r²SCAN predicts that trigonal Zn2Cd6Se5Te3 (P3m1, No. 156) has a volume of 29.6 Å³/atom.